FeNi2B3 [C2/m, No. 12] was studied in r2SCAN meta-GGA, where its N(E) within ~0.4 eV of EF equals 0.398 states/eV per atom, its spin polarisation of the electronic states near the Fermi level equals -22.55 % and its largest on-site spin moment equals 1.464 Bohr magnetons.